{"formula": "HgAuTe2", "sg": "R-3m", "case": "type: chalcopyrite", "xc": "the RPA on a second structure type (on r2SCAN's orbitals)", "relative energy of the chalcopyrite form by the RPA [meV per atom]": 30, "absolute RPA energy difference from the chalcopyrite form [meV per atom]": 30}